Relaxed structures from a DFT study of N on Si's site near the interface of pseudomorphic Si0.75Ge0.25 on Si(001)

They can include metastable forms and reference structures, such as a clean host or a free molecule. Learned potentials proposed many of the starting structures, and made any amorphous part.

A periodic cell (Ge30NSi209, charge +1), relaxed in HSE06:
240
Lattice="12.174 0 0 0 12.174 0 0 0 32.9198" pbc="T T T"
Si 7.922 0.588 0.694
Si 11.568 1.847 0.699
Si 3.04 3.022 0.716
Si 6.682 4.278 0.693
Ge 10.345 5.464 0.723
Si 1.831 6.678 0.712
Si 5.471 7.918 0.706
Ge 9.124 9.126 0.717
Ge 0.634 10.299 0.693
Si 4.274 11.557 0.717
Ge 0.021 0.016 2.095
Si 3.664 1.204 2.087
Ge 7.312 2.432 2.09
Si 10.969 3.619 2.12
Si 2.405 4.841 2.064
Si 6.109 6.101 2.057
Si 9.757 7.302 2.128
Si 1.234 8.47 2.116
Si 4.861 9.728 2.089
Si 8.481 10.967 2.099
Ge 4.251 5.484 3.44
Si 7.916 6.697 3.441
Si 1.873 0.595 3.479
Si 5.473 1.778 3.472
Si 9.165 3.002 3.495
Si 0.605 4.267 3.471
Si 11.588 7.883 3.489
Si 3.047 9.123 3.472
Si 6.675 10.336 3.465
Ge 10.323 11.546 3.514
Si 3.614 7.304 4.848
Si 7.302 8.501 4.797
Si 2.477 10.957 4.839
Si 9.721 1.212 4.918
Ge 1.215 2.424 4.878
Ge 4.868 3.611 4.882
Ge 8.538 4.863 4.86
Si 0.01 6.068 4.872
Si 10.997 9.69 4.859
Si 6.092 12.153 4.851
Si 7.888 0.584 6.249
Si 1.831 6.67 6.241
Ge 5.485 7.865 6.211
Ge 9.141 9.062 6.215
Si 4.273 11.587 6.22
Si 11.542 1.8 6.281
Si 3.034 3.038 6.301
Si 6.711 4.233 6.266
Si 10.384 5.453 6.264
Ge 0.655 10.336 6.264
Si 3.649 1.202 7.624
Si 7.31 2.411 7.61
Si 10.977 3.637 7.639
Si 2.431 4.869 7.642
Si 6.086 6.03 7.631
Si 9.729 7.238 7.636
Si 1.257 8.465 7.642
Ge 4.888 9.753 7.628
Si 0.012 0.009 7.659
Ge 8.523 10.917 7.675
Si 1.844 0.606 9.013
Si 5.503 1.785 8.962
Si 9.142 2.97 8.973
Si 0.617 4.254 9.02
Si 4.271 5.439 9.001
Si 7.897 6.642 8.983
Ge 11.563 7.905 9.018
Si 10.387 11.551 9.035
Ge 3.073 9.083 9.092
Si 6.691 10.252 9.083
Si 4.826 3.595 10.343
Si 8.553 4.838 10.311
Si 9.756 1.195 10.377
Si 1.268 2.443 10.372
Si 0.024 6.069 10.398
Si 10.957 9.75 10.427
Si 2.381 10.957 10.398
Ge 6.113 12.152 10.392
Ge 7.27 8.383 10.524
Ge 3.748 7.191 10.554
Si 6.797 3.94 11.512
Si 7.959 0.608 11.762
Ge 11.606 1.8 11.759
Si 3.056 3.044 11.786
Ge 10.321 5.518 11.762
Si 1.797 6.665 11.811
Si 9.131 9.168 11.785
Si 0.6 10.333 11.788
Ge 4.224 11.538 11.783
Si 5.563 7.642 12.143
Si 2.604 4.927 13.15
Si 9.527 7.312 13.142
Si 1.175 8.505 13.145
Si 3.625 1.223 13.159
Si 7.36 2.429 13.172
Ge 11.032 3.688 13.186
Ge 4.857 9.669 13.226
Si 8.509 10.972 13.176
Si 0.009 12.134 13.174
N 5.976 6.412 13.452
Si 4.544 5.701 14.389
Si 7.545 6.715 14.389
Si 1.824 0.592 14.527
Ge 5.472 1.863 14.537
Si 9.141 3.118 14.54
Si 0.755 4.311 14.524
Ge 11.441 7.926 14.51
Si 10.34 11.573 14.523
Si 2.96 9.124 14.577
Si 6.697 10.392 14.574
Si 4.934 3.808 15.831
Si 8.401 4.952 15.812
Si 6.076 0.017 15.942
Ge 9.715 1.247 15.914
Ge 1.243 2.449 15.915
Ge 0.008 6.09 15.921
Si 3.673 7.325 15.891
Si 7.266 8.536 15.89
Si 10.918 9.782 15.923
Si 2.411 10.97 15.916
Si 3.112 3.14 17.23
Si 10.259 5.507 17.219
Si 7.876 0.623 17.311
Si 11.557 1.863 17.306
Si 6.698 4.295 17.284
Si 1.864 6.721 17.284
Si 5.459 7.967 17.283
Si 9.101 9.133 17.26
Si 0.584 10.378 17.273
Si 4.238 11.59 17.275
Si 12.162 0.026 18.644
Si 3.67 1.282 18.602
Si 7.292 2.464 18.649
Si 10.903 3.697 18.615
Si 2.44 4.899 18.643
Si 6.077 6.128 18.633
Si 9.726 7.322 18.625
Si 1.225 8.553 18.627
Si 8.499 10.959 18.639
Si 4.854 9.779 18.653
Si 1.832 0.658 19.97
Si 5.471 1.853 20.006
Si 9.116 3.064 20.008
Si 0.582 4.295 19.969
Si 4.261 5.509 20.005
Si 7.905 6.721 19.998
Si 11.565 7.927 19.978
Si 3.032 9.165 20.007
Si 6.683 10.369 20.013
Si 10.334 11.577 19.994
Si 1.196 2.467 21.339
Si 10.953 9.751 21.349
Si 2.432 11.002 21.349
Si 6.08 0.025 21.366
Si 9.727 1.23 21.358
Si 4.861 3.679 21.365
Si 8.51 4.893 21.362
Si 12.169 6.11 21.351
Si 3.645 7.333 21.363
Si 7.297 8.541 21.367
Si 7.907 0.626 22.726
Si 11.557 1.842 22.713
Si 3.025 3.068 22.71
Si 6.689 4.279 22.727
Si 10.344 5.496 22.716
Si 1.819 6.716 22.718
Si 5.472 7.931 22.726
Si 9.13 9.146 22.72
Si 0.605 10.374 22.708
Si 4.254 11.589 22.723
Si 12.166 0.018 24.078
Si 3.639 1.242 24.077
Si 7.299 2.451 24.086
Si 10.95 3.667 24.077
Si 2.426 4.888 24.081
Si 6.081 6.103 24.087
Si 9.737 7.319 24.081
Si 1.213 8.546 24.074
Si 4.864 9.759 24.082
Si 8.519 10.971 24.083
Si 1.819 0.623 25.441
Si 5.469 1.839 25.44
Si 9.128 3.054 25.444
Si 0.603 4.274 25.442
Si 4.255 5.489 25.443
Si 7.912 6.706 25.444
Si 11.563 7.928 25.44
Si 3.039 9.145 25.441
Si 6.692 10.359 25.443
Si 10.345 11.579 25.445
Si 6.08 0.011 26.802
Si 9.736 1.229 26.809
Si 1.213 2.448 26.806
Si 4.865 3.662 26.804
Si 8.517 4.877 26.807
Si 12.17 6.099 26.804
Si 3.647 7.316 26.8
Si 7.303 8.531 26.804
Si 10.954 9.751 26.805
Si 2.431 10.97 26.802
Si 7.906 0.615 28.165
Si 11.565 1.836 28.171
Si 3.043 3.05 28.167
Si 6.691 4.263 28.168
Si 10.345 5.481 28.166
Si 1.825 6.703 28.164
Si 5.477 7.915 28.159
Si 9.129 9.138 28.167
Si 0.609 10.355 28.165
Si 4.257 11.572 28.167
Si 0.004 0.006 29.527
Si 3.652 1.224 29.532
Si 7.298 2.435 29.533
Si 10.956 3.658 29.537
Si 2.435 4.876 29.526
Si 6.077 6.087 29.526
Si 9.732 7.305 29.524
Si 1.219 8.528 29.527
Si 4.872 9.739 29.519
Si 8.52 10.964 29.529
Si 1.829 0.608 30.894
Si 5.476 1.825 30.903
Si 9.126 3.038 30.893
Si 0.617 4.263 30.893
Si 4.256 5.478 30.898
Si 7.903 6.695 30.883
Si 11.564 7.906 30.878
Si 3.055 9.123 30.887
Si 6.692 10.348 30.886
Si 10.352 11.573 30.885
Si 8.495 4.863 32.24
Si 0.019 6.094 32.249
Si 7.275 8.512 32.242
Si 10.954 9.733 32.22
Si 2.477 10.957 32.24
Si 9.745 1.216 32.263
Si 1.221 2.434 32.257
Si 4.856 3.65 32.266
Si 3.65 7.301 32.267
Si 6.09 12.167 32.262

A periodic cell (Ge30NSi209, net moment 1 μB), relaxed in HSE06:
240
Lattice="12.174 0 0 0 12.174 0 0 0 32.9198" pbc="T T T"
Si 7.923 0.582 0.697
Si 11.569 1.841 0.701
Si 3.042 3.016 0.718
Si 6.684 4.272 0.696
Ge 10.346 5.458 0.726
Si 1.832 6.669 0.711
Si 5.473 7.911 0.708
Ge 9.126 9.12 0.718
Ge 0.636 10.294 0.695
Si 4.277 11.55 0.717
Ge 0.022 0.01 2.098
Si 3.669 1.196 2.087
Ge 7.315 2.425 2.095
Si 10.971 3.612 2.123
Si 2.408 4.835 2.067
Si 6.111 6.094 2.06
Si 9.758 7.295 2.131
Si 1.235 8.46 2.115
Si 4.863 9.721 2.091
Si 8.483 10.96 2.102
Ge 4.254 5.475 3.446
Si 7.917 6.689 3.446
Si 1.88 0.586 3.478
Si 5.476 1.77 3.477
Si 9.168 2.996 3.5
Si 0.609 4.259 3.473
Si 11.59 7.875 3.492
Si 3.048 9.11 3.47
Si 6.677 10.327 3.468
Ge 10.325 11.538 3.518
Si 7.303 8.493 4.802
Si 2.477 10.941 4.834
Si 9.722 1.202 4.922
Ge 1.225 2.413 4.876
Ge 4.874 3.603 4.89
Ge 8.54 4.856 4.867
Si 0.012 6.061 4.876
Si 3.619 7.296 4.853
Si 10.999 9.681 4.864
Si 6.095 12.143 4.854
Si 1.836 6.659 6.245
Ge 5.49 7.853 6.221
Ge 9.143 9.052 6.221
Si 4.269 11.57 6.213
Si 7.888 0.579 6.256
Si 11.554 1.79 6.274
Si 3.038 3.027 6.306
Si 6.714 4.224 6.277
Si 10.39 5.442 6.27
Ge 0.658 10.328 6.268
Si 3.655 1.181 7.615
Si 7.313 2.4 7.62
Si 10.984 3.617 7.632
Si 2.439 4.862 7.649
Si 6.09 6.022 7.646
Si 9.727 7.227 7.642
Si 1.262 8.456 7.646
Ge 4.893 9.746 7.632
Si 0.012 0.002 7.662
Ge 8.523 10.908 7.679
Si 1.847 0.603 9.01
Si 5.485 1.787 8.959
Si 9.153 2.98 8.97
Si 0.618 4.247 9.016
Si 4.276 5.416 9.019
Si 7.909 6.618 9.001
Ge 11.566 7.896 9.019
Si 10.385 11.548 9.039
Ge 3.078 9.076 9.099
Si 6.691 10.249 9.094
Si 4.871 3.576 10.344
Si 8.524 4.791 10.313
Si 9.747 1.192 10.374
Si 1.275 2.442 10.375
Si 0.02 6.058 10.402
Si 10.956 9.742 10.426
Si 2.385 10.957 10.399
Ge 6.123 12.16 10.39
Ge 7.268 8.369 10.528
Ge 3.758 7.184 10.561
Si 6.736 4.116 11.615
Ge 10.298 5.503 11.74
Si 7.962 0.609 11.783
Ge 11.602 1.8 11.752
Si 3.074 3.059 11.766
Si 1.797 6.664 11.808
Si 9.133 9.152 11.788
Si 0.6 10.334 11.786
Ge 4.227 11.558 11.78
Si 5.558 7.659 12.162
Si 7.357 2.448 13.11
Si 2.613 4.931 13.148
Si 9.521 7.294 13.136
Si 1.173 8.505 13.143
Si 3.629 1.244 13.156
Ge 11.023 3.689 13.18
Ge 4.853 9.691 13.222
Si 8.514 10.961 13.162
Si 0.009 12.137 13.17
N 5.941 6.516 13.536
Si 4.533 5.729 14.408
Si 7.536 6.741 14.407
Si 1.827 0.6 14.518
Ge 5.497 1.881 14.516
Si 9.114 3.117 14.518
Si 0.753 4.314 14.511
Ge 11.433 7.925 14.502
Si 10.337 11.575 14.515
Si 2.958 9.133 14.574
Si 6.699 10.401 14.571
Si 4.934 3.815 15.82
Si 8.397 4.956 15.801
Si 6.076 0.033 15.929
Ge 9.71 1.257 15.899
Ge 1.241 2.455 15.907
Ge 0.006 6.092 15.914
Si 3.657 7.34 15.905
Si 7.269 8.557 15.902
Si 10.917 9.786 15.917
Si 2.409 10.979 15.911
Si 3.113 3.146 17.221
Si 10.254 5.511 17.209
Si 7.877 0.629 17.303
Si 11.553 1.867 17.296
Si 6.696 4.301 17.278
Si 1.852 6.729 17.289
Si 5.457 7.976 17.284
Si 9.104 9.148 17.266
Si 0.582 10.384 17.268
Si 4.241 11.597 17.266
Si 12.159 0.033 18.638
Si 3.669 1.288 18.594
Si 7.291 2.47 18.643
Si 10.901 3.702 18.608
Si 2.438 4.902 18.637
Si 6.075 6.133 18.629
Si 9.725 7.326 18.62
Si 1.218 8.562 18.629
Si 8.5 10.971 18.64
Si 4.852 9.788 18.651
Si 1.831 0.662 19.964
Si 5.47 1.857 20
Si 9.115 3.069 20.002
Si 0.58 4.298 19.964
Si 4.258 5.513 20.001
Si 7.903 6.726 19.994
Si 11.56 7.932 19.978
Si 3.03 9.17 20.005
Si 6.683 10.376 20.01
Si 10.334 11.585 19.994
Si 1.195 2.471 21.335
Si 12.168 6.113 21.348
Si 10.949 9.757 21.348
Si 2.43 11.007 21.346
Si 6.079 0.031 21.364
Si 9.727 1.238 21.357
Si 4.86 3.682 21.36
Si 8.509 4.897 21.358
Si 3.644 7.337 21.36
Si 7.296 8.546 21.363
Si 7.906 0.629 22.724
Si 11.558 1.845 22.711
Si 3.025 3.071 22.707
Si 6.688 4.281 22.723
Si 10.343 5.499 22.713
Si 1.818 6.718 22.715
Si 5.471 7.934 22.723
Si 9.127 9.149 22.719
Si 0.603 10.377 22.706
Si 4.253 11.592 22.72
Si 12.165 0.02 24.077
Si 3.639 1.244 24.075
Si 7.298 2.454 24.084
Si 10.95 3.67 24.076
Si 2.425 4.89 24.078
Si 6.08 6.105 24.084
Si 9.736 7.321 24.079
Si 1.212 8.547 24.072
Si 4.863 9.761 24.08
Si 8.517 10.974 24.082
Si 1.819 0.624 25.44
Si 5.469 1.84 25.438
Si 9.128 3.055 25.442
Si 0.603 4.275 25.441
Si 4.255 5.489 25.441
Si 7.912 6.706 25.442
Si 11.563 7.929 25.439
Si 3.038 9.145 25.439
Si 6.691 10.36 25.442
Si 10.344 11.58 25.444
Si 6.079 0.011 26.802
Si 9.736 1.229 26.808
Si 1.213 2.448 26.805
Si 4.865 3.662 26.803
Si 8.517 4.877 26.806
Si 12.17 6.099 26.803
Si 3.647 7.315 26.799
Si 7.303 8.531 26.802
Si 10.954 9.751 26.804
Si 2.431 10.97 26.801
Si 7.907 0.613 28.165
Si 11.565 1.834 28.17
Si 3.043 3.048 28.167
Si 6.691 4.261 28.167
Si 10.345 5.479 28.166
Si 1.826 6.701 28.164
Si 5.477 7.913 28.159
Si 9.13 9.136 28.166
Si 0.61 10.353 28.164
Si 4.257 11.57 28.167
Si 0.005 0.003 29.527
Si 3.652 1.222 29.533
Si 7.298 2.433 29.533
Si 10.956 3.655 29.537
Si 2.436 4.874 29.527
Si 6.078 6.085 29.526
Si 9.733 7.302 29.524
Si 1.22 8.525 29.527
Si 4.872 9.736 29.519
Si 8.52 10.962 29.529
Si 1.83 0.604 30.895
Si 5.477 1.821 30.904
Si 9.126 3.034 30.894
Si 0.618 4.259 30.893
Si 4.257 5.474 30.898
Si 7.904 6.69 30.883
Si 11.565 7.902 30.878
Si 3.056 9.12 30.887
Si 6.693 10.344 30.887
Si 10.353 11.569 30.886
Si 8.496 4.859 32.242
Si 0.019 6.088 32.249
Si 7.277 8.507 32.243
Si 10.956 9.728 32.221
Si 2.479 10.953 32.241
Si 9.746 1.211 32.264
Si 1.223 2.43 32.259
Si 4.858 3.646 32.268
Si 3.651 7.296 32.267
Si 6.093 12.162 32.262

A periodic cell (Ge30NSi209, charge -1), relaxed in HSE06:
240
Lattice="12.174 0 0 0 12.174 0 0 0 32.9198" pbc="T T T"
Si 7.926 0.577 0.699
Si 11.571 1.835 0.703
Si 3.044 3.01 0.72
Si 6.686 4.266 0.698
Ge 10.348 5.452 0.728
Si 1.834 6.662 0.712
Si 5.476 7.905 0.709
Ge 9.129 9.114 0.72
Ge 0.638 10.288 0.696
Si 4.28 11.543 0.718
Ge 0.025 0.003 2.1
Si 3.674 1.189 2.088
Ge 7.317 2.419 2.098
Si 10.973 3.606 2.126
Si 2.411 4.829 2.069
Si 6.113 6.088 2.063
Si 9.76 7.289 2.135
Si 1.236 8.452 2.115
Si 4.865 9.714 2.093
Si 8.486 10.953 2.104
Si 7.92 6.681 3.45
Si 1.885 0.576 3.478
Si 5.479 1.763 3.481
Si 9.17 2.99 3.505
Si 0.612 4.25 3.476
Ge 4.257 5.467 3.451
Si 11.593 7.866 3.495
Si 3.049 9.099 3.471
Si 6.68 10.318 3.471
Ge 10.328 11.53 3.522
Si 7.305 8.484 4.807
Si 2.479 10.929 4.834
Si 9.725 1.194 4.925
Ge 1.231 2.403 4.876
Ge 4.878 3.595 4.897
Ge 8.542 4.848 4.874
Si 0.017 6.052 4.88
Si 3.623 7.289 4.858
Si 11 9.672 4.87
Si 6.097 12.133 4.856
Ge 5.494 7.841 6.229
Ge 9.146 9.04 6.228
Si 4.269 11.558 6.214
Si 7.89 0.57 6.259
Si 11.559 1.782 6.274
Si 3.04 3.017 6.311
Si 6.718 4.215 6.287
Si 10.395 5.433 6.274
Si 1.841 6.649 6.251
Ge 0.662 10.319 6.272
Si 3.662 1.168 7.615
Si 7.317 2.386 7.624
Si 10.987 3.604 7.633
Si 9.725 7.212 7.65
Ge 4.896 9.736 7.637
Si 2.449 4.853 7.656
Si 6.093 6.013 7.659
Si 1.268 8.447 7.653
Ge 8.523 10.897 7.684
Si 0.015 12.168 7.666
Si 1.851 0.598 9.011
Si 5.482 1.783 8.961
Si 9.158 2.979 8.972
Si 0.621 4.238 9.016
Si 4.287 5.381 9.034
Si 7.921 6.582 9.018
Ge 11.569 7.884 9.021
Si 10.387 11.54 9.043
Ge 3.085 9.061 9.109
Si 6.694 10.233 9.105
Si 8.461 4.732 10.337
Si 9.745 1.186 10.371
Si 1.288 2.44 10.379
Si 4.952 3.567 10.368
Si 0.013 6.044 10.407
Si 10.955 9.731 10.428
Si 2.393 10.953 10.401
Ge 6.131 12.155 10.387
Ge 7.267 8.343 10.531
Ge 3.77 7.163 10.568
Ge 11.603 1.804 11.746
Si 3.106 3.069 11.744
Si 6.651 4.371 11.738
Ge 10.266 5.488 11.714
Si 7.956 0.63 11.79
Si 1.797 6.658 11.807
Si 9.127 9.146 11.79
Si 0.602 10.331 11.784
Ge 4.232 11.565 11.784
Si 5.566 7.632 12.175
Si 7.333 2.528 13.017
Si 2.63 4.931 13.145
Si 9.505 7.279 13.131
Si 1.173 8.502 13.141
Si 3.635 1.259 13.151
Ge 11.015 3.697 13.174
Ge 4.857 9.684 13.205
Si 8.509 10.968 13.152
Si 0.009 12.14 13.164
N 5.892 6.656 13.674
Si 4.522 5.753 14.439
Si 7.529 6.766 14.438
Si 1.831 0.606 14.507
Ge 5.526 1.903 14.482
Si 9.083 3.118 14.482
Si 0.756 4.317 14.496
Ge 11.422 7.922 14.491
Si 10.333 11.577 14.507
Si 2.962 9.136 14.568
Si 6.697 10.406 14.564
Si 4.934 3.816 15.81
Si 8.394 4.956 15.79
Si 6.077 0.05 15.907
Ge 9.7 1.27 15.876
Ge 1.239 2.46 15.898
Ge 0.004 6.093 15.905
Si 3.639 7.352 15.922
Si 7.275 8.579 15.917
Si 10.915 9.788 15.909
Si 2.409 10.984 15.901
Si 3.113 3.15 17.211
Si 10.249 5.512 17.199
Si 7.875 0.635 17.291
Si 11.544 1.873 17.28
Si 6.694 4.305 17.271
Si 1.837 6.74 17.296
Si 5.454 7.986 17.283
Si 9.108 9.164 17.273
Si 0.581 10.389 17.259
Si 4.245 11.606 17.252
Si 12.154 0.041 18.627
Si 3.667 1.292 18.586
Si 7.29 2.474 18.635
Si 10.899 3.706 18.6
Si 2.435 4.906 18.631
Si 6.074 6.138 18.623
Si 9.724 7.33 18.613
Si 1.208 8.572 18.631
Si 4.851 9.799 18.647
Si 8.501 10.987 18.641
Si 1.828 0.666 19.955
Si 5.469 1.861 19.993
Si 9.114 3.073 19.996
Si 0.578 4.299 19.958
Si 4.257 5.516 19.994
Si 7.902 6.73 19.988
Si 11.553 7.938 19.979
Si 3.028 9.178 20
Si 6.682 10.383 20.007
Si 10.335 11.595 19.994
Si 1.194 2.473 21.33
Si 12.167 6.116 21.343
Si 10.945 9.763 21.347
Si 2.426 11.013 21.342
Si 6.078 0.037 21.361
Si 9.727 1.245 21.356
Si 4.859 3.686 21.355
Si 8.509 4.901 21.353
Si 3.642 7.341 21.353
Si 7.295 8.55 21.358
Si 7.906 0.633 22.721
Si 11.558 1.849 22.71
Si 3.024 3.072 22.702
Si 6.688 4.284 22.718
Si 10.342 5.501 22.709
Si 1.818 6.721 22.711
Si 5.47 7.936 22.718
Si 9.124 9.153 22.717
Si 0.601 10.38 22.703
Si 4.251 11.595 22.716
Si 12.164 0.022 24.075
Si 3.638 1.246 24.072
Si 7.298 2.457 24.081
Si 10.951 3.673 24.075
Si 2.425 4.892 24.074
Si 6.08 6.108 24.08
Si 9.735 7.323 24.076
Si 1.211 8.549 24.069
Si 4.861 9.763 24.076
Si 8.515 10.977 24.081
Si 1.819 0.624 25.438
Si 5.469 1.841 25.437
Si 9.128 3.056 25.441
Si 0.604 4.276 25.439
Si 4.255 5.49 25.438
Si 7.912 6.707 25.439
Si 11.563 7.929 25.437
Si 3.038 9.146 25.436
Si 6.69 10.361 25.44
Si 10.343 11.58 25.442
Si 6.079 0.011 26.801
Si 9.736 1.23 26.807
Si 1.213 2.448 26.804
Si 4.865 3.662 26.802
Si 8.517 4.877 26.804
Si 12.17 6.1 26.802
Si 3.647 7.315 26.797
Si 7.303 8.531 26.8
Si 10.954 9.75 26.803
Si 2.431 10.97 26.8
Si 7.907 0.612 28.164
Si 11.566 1.832 28.169
Si 3.044 3.046 28.166
Si 6.692 4.259 28.166
Si 10.346 5.478 28.165
Si 1.827 6.7 28.163
Si 5.478 7.911 28.158
Si 9.13 9.134 28.165
Si 0.61 10.351 28.164
Si 4.257 11.569 28.166
Si 0.006 0.001 29.527
Si 3.653 1.22 29.533
Si 7.299 2.431 29.533
Si 10.956 3.653 29.537
Si 2.436 4.872 29.526
Si 6.079 6.083 29.526
Si 9.733 7.3 29.524
Si 1.221 8.523 29.527
Si 4.873 9.734 29.519
Si 8.521 10.96 29.528
Si 1.831 0.601 30.895
Si 5.478 1.817 30.905
Si 9.127 3.03 30.895
Si 0.619 4.255 30.893
Si 4.259 5.47 30.899
Si 7.905 6.686 30.884
Si 11.566 7.898 30.878
Si 3.058 9.116 30.888
Si 6.695 10.34 30.887
Si 10.354 11.566 30.886
Si 8.497 4.854 32.243
Si 0.02 6.083 32.25
Si 7.279 8.503 32.244
Si 10.958 9.724 32.222
Si 2.48 10.948 32.242
Si 9.748 1.207 32.265
Si 1.224 2.426 32.26
Si 4.86 3.641 32.269
Si 3.652 7.292 32.268
Si 6.096 12.157 32.263
